First-principles data

PET-MAD-S 1.6 (machine-learned potential) run on 2H-germanium, external pressure of 3 GPa finished: lowest zone-centre optic mode frequency (negative when imaginary) = 58.37 cm⁻¹